With vdW-DF-C09, we obtain for the (101) surface of LaTaO4 [I4_1/a] (14.6 Å film) an ionisation energy of 5.2 eV. With HISS+SOC, we obtain for the (100) surface of Mg2ZnSSe2 [Cmc21] (12.3 Å film) an ionisation energy of 7.0 eV. Calculations on the (11-20) surface of NaLiBe2As2 [P-3m1] (5.7 Å film) with DFT-HSE06 yield an ionisation energy of 5.0 eV. Calculations on the (001) surface of ferberite (FeWO4) [P2/c] (9.8 Å film) with BEEF-vdW yield an ionisation energy of 6.0 eV.